First-principles data

| Compound | Space group | Theory | Interband contribution to ε2 at 0.5 eV | Interband contribution to ε2 at 0.75 eV | Interband contribution to ε2 at 1 eV | Interband contribution to ε2 at 1.25 eV | Interband contribution to ε2 at 1.5 eV | Interband contribution to ε2 at 2 eV |
|---|---|---|---|---|---|---|---|---|
| Ca2Zn7In | P-4m2 | DFT (r2SCAN) | 60 | 38 | 21 | 18 | 17 | 12 |